Relaxed structures from a DFT study of interstitial O near the interface of amorphous HfO2 on amorphous InGa3Zn2O8

They can include metastable forms and reference structures, such as a clean host or a free molecule. Learned potentials proposed many of the starting structures, and made any amorphous part.

A periodic cell (Ga60Hf80In20O321Zn40, charge -2), relaxed in HSE06:
521
Lattice="11 11 0 -11 11 0 0 0 25.96" pbc="T T T"
O -4.814 8.469 0.105
Ga 0.881 4.916 0.169
O 0.6 1.348 0.366
Ga 1.842 9.493 0.544
O 2.194 12.545 0.505
Ga -9.219 9.301 0.555
O -6.668 10.99 0.634
O 4.472 5.757 0.724
O 4.5 10.94 0.689
Ga 0.909 15.355 0.668
O 4.521 16.708 0.719
O 0.333 8.402 0.801
O -0.623 5.941 0.853
O -7.564 8.446 0.895
O 3.407 8.464 0.906
Zn -6.208 12.902 0.945
In -1.77 13.536 0.859
O -0.554 16.669 0.927
O 0.488 19.024 0.86
Zn 4.582 12.899 1.047
In -1.292 2.462 1.103
O -3.103 9.849 1.343
O 7.726 9.933 1.312
In -1 10.22 1.333
O 1.785 5.575 1.689
O -3.816 5.888 1.741
Zn 7.094 7.923 1.738
Zn 7.222 11.827 1.662
O -3.807 16.831 1.679
Zn -3.779 7.979 1.777
Zn -3.742 11.67 1.806
O 1.96 16.48 1.838
In -1.207 20.79 1.791
O -9.954 10.364 1.922
O 1.122 10.559 1.937
Ga -6.495 9.75 2.045
Zn -5.36 15.643 2.05
Zn 5.728 15.555 2.037
Ga 4.519 9.782 2.132
Ga -9.606 12.293 2.093
O -7.853 13.042 2.141
O 6.25 13.615 2.112
O -4.832 13.691 2.121
Ga 0.311 6.897 2.244
Ga 1.712 12.405 2.253
O 0.788 14.164 2.313
Ga 0.597 17.744 2.263
O -1.959 18.689 2.317
O 0.587 3.008 2.387
In 3.363 6.813 2.444
O -1.846 7.58 2.443
O -1.706 12.014 2.361
O 9.372 11.849 2.46
O -2.105 14.754 2.524
Ga -2.089 16.627 2.545
In 3.537 17.795 2.455
O -2.118 3.749 2.584
Zn 2.603 3.879 2.648
O 3.438 13.118 2.644
Ga -2.162 5.627 2.703
O -5.756 8.103 2.875
O 5.201 8.066 2.852
Zn 2.853 14.906 2.923
O -5.192 11.035 2.989
O 1.599 7.914 3.082
O 5.825 11.011 3.069
O 1.762 18.879 3.137
O 4.194 4.956 3.362
O -7.632 10.186 3.434
O 3.322 10.155 3.492
O 4.397 16.034 3.481
O -0.389 5.734 3.551
Zn -3.507 13.938 3.554
Zn 7.497 13.879 3.613
O -0.362 16.803 3.551
Ga -9.459 9.672 3.705
Ga 1.42 9.7 3.697
Zn -6.972 12.034 3.651
Ga 0.188 4.046 3.881
O -0.657 9.747 3.915
Ga 0.305 15.117 3.897
O -0.72 20.62 3.945
Zn 4.198 11.893 3.962
O -9.809 11.736 4.062
O 1.19 11.877 4.1
O -2.783 17.024 4.317
O -2.797 6.088 4.443
In -0.908 11.842 4.385
In -1.899 8.061 4.471
Ga -4.238 10.644 4.498
Ga 6.848 10.589 4.498
In 10.106 11.791 4.465
In -1.907 18.924 4.469
O 1.918 4.21 4.574
Ga -5.547 7.88 4.72
Ga 5.44 7.867 4.686
O 7.13 8.816 4.685
O -3.894 8.882 4.71
O 1.995 15.343 4.692
O 3.403 6.923 4.859
O -2.944 11.951 4.93
O 3.483 17.993 4.906
O -0.72 2.935 5.035
O 8.069 11.939 4.969
O -0.671 14.002 4.986
Ga 3.44 5.077 5.14
O -4.37 14.552 5.111
O 6.618 14.545 5.156
Ga 3.573 16.182 5.247
O -7.286 12.905 5.283
O 3.732 12.801 5.538
Ga -3.811 5.192 5.613
O 1.601 9.356 5.569
Ga -3.788 16.194 5.557
O 1.615 20.348 5.578
O -5.159 6.423 5.749
O 5.86 6.413 5.693
O 5.935 11.177 5.992
O -5.098 11.259 5.991
In -9.094 12.253 6.002
Ga 2.748 8.078 6.106
In 1.866 12.184 6.086
Zn -5.937 13.909 6.157
Zn 5.057 13.927 6.247
Ga 2.775 19.105 6.153
O 4.578 8.695 6.311
O -1.251 7.932 6.441
O -6.404 8.734 6.367
O -1.248 18.899 6.441
O -0.194 0.331 6.555
O -0.205 11.349 6.556
Zn 0.015 9.359 6.689
Ga -3.519 12.151 6.745
Zn 0.007 20.34 6.671
Ga -0.542 3.4 6.792
O 4.063 4.532 6.815
Ga 7.467 12.108 6.768
Ga -0.534 14.412 6.769
O 4.113 15.564 6.903
Ga -6.244 10.425 7.121
Ga 4.742 10.383 7.104
O 1.057 2.633 7.317
O -3.075 5.207 7.332
O -0.462 5.152 7.268
O -3.055 16.207 7.274
O -0.45 16.153 7.282
Zn 5.662 7.245 7.39
Zn -5.343 7.273 7.437
O 3.013 10.918 7.429
O -7.968 11.019 7.392
O 1.027 13.625 7.354
O -1.916 13.356 7.536
O -1.899 2.34 7.584
Ga -1.88 6.635 7.588
O -4.675 13.341 7.572
O 6.34 13.307 7.604
Ga -1.866 17.622 7.608
O 2.057 7.458 7.699
O 2.069 18.446 7.715
O -2.695 10.802 7.796
O 8.313 10.771 7.809
Zn 0.923 5.926 8.239
O -3.586 7.688 8.204
O 7.405 7.661 8.207
Ga -1.083 11.682 8.189
Ga 9.923 11.658 8.195
Zn 0.945 16.905 8.257
O -5.223 10.421 8.632
O 5.767 10.382 8.616
In -3.306 3.604 8.701
Ga 4.215 4.677 8.742
O 0.415 9.81 8.676
In -3.307 14.623 8.674
O 0.419 20.809 8.661
Ga -3.545 9.443 8.845
Ga 4.218 15.677 8.828
O -6.438 6.677 8.922
O 4.55 6.664 8.868
Ga 7.448 9.418 8.85
Ga -8.793 10.35 8.9
Zn 1.79 2.662 9.016
Ga 2.206 10.311 8.956
Zn 1.785 13.663 9.04
O -7.222 13.889 9.148
O -0.806 6.901 9.19
Zn 5.491 12.51 9.194
Zn -5.518 12.565 9.189
O 3.779 13.874 9.175
O -0.791 17.899 9.204
Ga 2.853 7.386 9.441
O -4.988 15.647 9.545
Ga 2.862 18.404 9.457
O 2.368 5.472 9.572
O -7.541 9.194 9.591
O 6.017 15.636 9.609
O 2.382 16.471 9.597
O 3.455 9.157 9.66
Ga -0.282 8.691 10.007
O -9.039 11.785 9.975
O 1.962 11.78 9.989
O -1.09 12.016 10.023
O 9.917 11.993 10.031
Ga -0.269 19.692 10.006
O -2.049 9.338 10.119
O 8.954 9.313 10.121
O 7.19 13.047 10.105
O -3.812 13.077 10.095
In 6.316 6.645 10.181
In -4.668 6.65 10.207
O -2.129 15.165 10.435
O -2.13 4.156 10.456
O -4.566 8.84 10.473
O 6.435 8.825 10.478
O 1.324 7.819 10.594
O 1.345 18.83 10.6
Ga -1.438 5.867 10.658
Ga -6.118 9.911 10.662
Ga 4.883 9.88 10.701
Ga -1.437 16.867 10.668
O 1.132 3.157 10.752
O -6.164 11.732 10.781
O 4.842 11.7 10.789
O 1.12 14.162 10.77
Ga 8.325 11.928 11.015
Ga -2.682 11.957 11.011
Zn -10.506 11.441 11.133
Zn 0.482 11.457 11.138
O -2.854 17.85 11.148
O -2.837 6.867 11.154
In -7.687 13.011 11.21
In 3.332 12.999 11.211
Ga 1.844 4.824 11.382
Ga 1.843 15.816 11.411
Zn -3.736 14.493 11.576
Zn 7.249 14.464 11.583
O 3.529 4.032 11.689
O -0.021 5.329 11.673
Ga -3.041 8.826 11.666
Ga 7.962 8.793 11.673
O 3.532 15.028 11.693
O -0.025 16.337 11.695
O 0.089 9.605 11.844
O 0.092 20.598 11.843
O -5.89 6.668 11.89
O 5.095 6.676 11.868
In -0.706 3.14 12.026
In -0.7 14.15 12.053
O -3.298 10.703 12.2
O 7.709 10.671 12.199
O -6.456 9.391 12.374
O 4.581 9.394 12.426
Ga 4.725 5.062 12.528
Ga 1.131 8.033 12.483
O -2.619 13.113 12.502
O 8.378 13.086 12.502
Ga 4.733 16.053 12.538
Ga 1.139 19.035 12.49
O -0.003 1.284 12.812
O 2.104 6.313 12.805
O 0.007 12.295 12.827
O 2.109 17.32 12.817
O 2.821 11.944 12.913
O -8.177 11.958 12.925
O -4.78 15.118 12.977
O 6.192 15.059 12.986
Zn 5.715 8.044 13.212
Zn -5.295 8.074 13.19
O 1.259 3.707 13.338
O -3.389 8.253 13.346
O -0.408 7.407 13.394
O 7.622 8.222 13.359
O 1.28 14.724 13.352
O -0.397 18.417 13.416
Zn -0.61 10.421 13.465
Zn 10.384 10.41 13.461
Zn -7.535 10.222 13.617
Zn 3.457 10.221 13.631
O -1.308 4.201 13.782
O -1.293 15.208 13.812
Hf 0.241 5.516 13.851
Hf 0.25 16.527 13.88
O 2.115 8.607 14.036
O 2.12 19.62 14.037
Hf 1.563 1.934 14.107
Hf -3.579 11.802 14.101
Hf 7.415 11.78 14.085
Hf 1.599 12.946 14.113
O 4.286 5.238 14.367
O 4.286 16.238 14.374
Zn -2.082 7.468 14.522
Zn -2.063 18.473 14.554
Hf 3.168 6.92 14.711
O -2.072 10.682 14.731
O 8.927 10.668 14.724
O -5.264 13.031 14.716
O 5.738 12.976 14.735
Hf 3.179 17.926 14.706
O -6.086 7.946 14.954
O 4.919 7.909 14.978
O -10.481 10.778 15.056
O 0.522 10.762 15.057
Hf -5.277 15.019 15.055
Hf 5.684 14.968 15.062
O 1.641 5.673 15.346
O -4.881 10.62 15.266
O 6.145 10.576 15.268
O -2.51 13.128 15.343
O 8.478 13.117 15.318
O 1.653 16.696 15.368
O -7.707 10.589 15.51
O 3.275 10.577 15.518
O 3.075 13.443 15.489
O -7.976 13.461 15.495
O -3.716 5.018 15.558
O -0.951 5.942 15.584
O -3.689 16.053 15.604
O -0.928 16.947 15.619
O 0.409 2.17 15.766
Hf -1.903 4.083 15.779
O 0.444 13.154 15.765
Hf -1.872 15.093 15.819
O -3.073 7.894 16.133
Hf -9.434 9.445 16.147
Hf -1.042 11.836 16.117
Hf 9.933 11.838 16.107
Hf -6.421 11.999 16.103
Hf 1.564 9.44 16.156
Hf 4.639 11.913 16.155
O -3.029 18.888 16.172
Hf 6.162 8.828 16.448
Hf -4.861 8.856 16.435
O 2.682 7.658 16.597
O 2.71 18.685 16.59
O -0.027 8.091 16.691
O -0.008 19.107 16.726
O -0.073 4.117 17.032
O -5.615 14.931 17.035
O 5.399 14.928 17.043
O -0.044 15.088 17.041
Hf 0.646 6.187 17.055
Hf 1.856 13.972 17.149
Hf 0.675 17.19 17.1
Hf 1.801 2.987 17.155
O -5.543 7.161 17.532
O -0.902 10.36 17.492
O 10.051 10.381 17.514
O 5.485 7.178 17.58
O -5.112 12.182 17.616
O 6.01 12.192 17.621
O -2.579 4.28 17.684
Hf -1.895 8.483 17.724
O -2.562 15.242 17.714
Hf -4.184 5.602 17.803
O 4.899 9.742 17.825
Hf -4.16 16.59 17.827
Hf -1.878 19.473 17.782
O -1.494 1.851 17.864
O -6.085 9.669 17.939
O -3.541 9.686 17.893
O 2.156 10.045 17.893
O -8.887 10.132 17.859
O -1.475 12.786 17.902
O 3.537 12.84 17.87
O -7.553 12.869 17.881
O 2.132 4.835 18.003
O 7.457 9.636 17.954
O 2.174 15.821 17.998
Hf -7.339 8.034 18.447
Hf 3.652 8.109 18.447
O 1.092 12.766 18.523
O 0.996 1.777 18.559
O -2.79 6.844 18.657
O -2.775 17.801 18.697
Hf -5.771 13.82 18.813
Hf 5.3 13.809 18.82
Hf -0.973 3.667 18.89
O -0.272 5.785 18.892
Hf -0.918 14.584 18.907
O -0.262 16.712 18.906
O 1.638 7.558 19.031
O 1.63 18.467 18.966
Hf -4.66 10.908 19.221
Hf 10.081 11.456 19.239
Hf 6.448 10.942 19.256
Hf -0.99 11.348 19.281
Hf -8.386 11.488 19.319
Hf 2.715 11.471 19.301
O -4.927 15.721 19.441
O 6.064 15.751 19.413
O -0.907 8.46 19.527
O -0.891 19.365 19.572
O 3.804 6.44 19.651
O 3.814 17.427 19.68
O -4.141 13.075 19.79
O 6.944 13.078 19.825
Hf 1.741 5.654 19.916
Hf 1.757 16.574 19.927
O -6.443 11.931 19.984
O 4.678 11.908 19.954
O -7.8 9.388 20.067
O 3.347 9.444 20.07
O -10.255 10.736 20.145
O -2.728 10.792 20.108
O 8.412 10.786 20.137
O -2.189 4.536 20.223
O 0.767 10.786 20.155
O -2.149 15.449 20.247
O 0.679 3.926 20.321
O 0.735 14.845 20.302
Hf -1.584 6.51 20.438
O -6.871 14.448 20.42
O 4.203 14.42 20.432
O -1.179 2.107 20.464
O -1.097 13.011 20.453
Hf -1.552 17.421 20.456
Hf 0.936 19.726 20.527
Hf 0.885 8.791 20.554
O -4.948 9.737 20.926
O 6.201 9.719 20.938
O -8.733 12.631 21.105
O 2.433 12.567 21.056
Hf 4.679 5.334 21.184
Hf 4.718 16.294 21.197
O 0.366 6.821 21.279
O -3.001 7.683 21.297
Hf -3.482 14.289 21.263
Hf 7.623 14.255 21.316
O 0.382 17.721 21.265
O -2.907 18.626 21.355
Hf 0.61 13.168 21.512
Hf 0.488 2.338 21.567
O 2.616 5.619 21.735
O 2.634 16.532 21.741
Hf -2.968 9.638 21.818
Hf 8.168 9.577 21.817
Hf -6.701 9.011 21.859
Hf 4.405 9.059 21.876
O -0.876 9.503 21.907
O -4.377 4.896 21.972
O -5.748 7.158 22.013
O 5.284 7.17 22.018
Hf -6.895 13.005 21.982
Hf 4.213 13.006 22.026
O -4.447 15.895 21.996
O -0.658 20.395 21.972
O 2.304 8.462 22.093
O 2.251 19.363 22.119
O -1.89 5.695 22.411
O -4.895 13.129 22.434
O -6.951 10.937 22.478
O 4.329 10.963 22.52
O 6.238 13.167 22.528
O -1.956 16.566 22.49
Hf -3.786 6.66 22.921
O -2.469 13.794 22.932
O -6.843 14.974 22.885
O 4.252 14.987 22.905
O -2.308 2.852 22.98
O 0.563 11.758 23.049
Hf -3.761 17.633 22.971
Hf 1.638 6.829 23.065
O 0.377 14.288 23.119
Hf 1.592 17.676 23.088
O 0.407 0.939 23.249
O 0.428 3.502 23.154
O -3.867 8.673 23.492
O 7.227 8.672 23.478
O 8.74 10.682 23.492
O -2.517 10.863 23.454
Hf -0.492 10.248 23.802
Hf -0.266 21.098 23.788
Hf -1.399 4.446 23.918
O 3.177 12.711 23.881
Hf -1.247 15.241 23.853
O 0.373 8.316 23.958
O -6.763 8.911 24.002
O 4.323 8.948 24.023
O -7.894 12.719 24.021
O 0.418 19.157 24.044
Hf -4.001 13.091 24.292
O 0.169 16.712 24.297
O 0.331 5.823 24.427
O 3.121 6.386 24.378
O 3.101 17.354 24.397
O 5.804 5.928 24.491
O -5.173 6.003 24.478
Hf -7.146 10.851 24.518
O -5.073 11.279 24.5
Hf 7.06 13.223 24.453
Hf 4.013 10.926 24.564
Hf 1.217 2.226 24.667
O -2.463 6.45 24.668
O 6.171 11.298 24.66
Hf 4.122 4.505 24.762
Hf 1.234 12.813 24.8
Hf 4.024 15.434 24.802
O -2.534 17.555 24.776
O 2.102 10.348 24.939
O -9.138 10.262 24.97
O -3.002 3.924 25.119
Hf -3.637 9.934 25.136
Hf 7.55 9.905 25.128
O -2.828 14.728 25.235
Hf -6.376 7.426 25.32
Hf -0.791 7.386 25.313
O -1.706 9.194 25.259
O -5.581 14.009 25.324
Hf 4.63 7.479 25.367
O 5.335 13.959 25.427
O 2.228 14.875 25.392
Hf -0.741 18.189 25.382
O 2.318 3.854 25.476
O -1.363 20.344 25.511
O -0.342 3.556 25.557
O -0.307 11.46 25.551
O -0.244 14.197 25.623
Zn -3.789 5.513 25.833
Zn -3.756 16.369 25.779
O 6.306 8.364 25.949
O -3.155 12.116 25.916
O 8.225 12.311 25.904
